Computed values

rhombohedral Ba3(AsO4)2(0001) surface (R-3m), top layer Ba, then 3 O by r2SCAN meta-GGA → surface energy 0.51 J/m²
orthorhombic CdZnSe2(100) surface (Pnma), top layer CdSe, then Zn by r²SCAN+rVV10 → occupied surface-state energy referenced to the valence band top 0.48 eV, mean tensile surface stress (τ_11 + τ_22)/2 -0.1 N/m
cubic BaGe2S5(100) surface (Fd-3m), top layer S, then 2 S (out of Ge2S2), half a plane of Ba, 2 Ge (out of Ge2S2) and 4 S by r²SCAN+rVV10 → outward relaxation of surface S atoms relative to the slab center 0.04 angstrom
InP, complex of an In-site vacancy and C at the P position by HSE06 hybrid DFT (remark: C_P–v_In(+3) can rearrange into a lower defect; C_P–v_In can rearrange into a lower defect; shallow levels aren't counted) → most positive stable charge state 3 e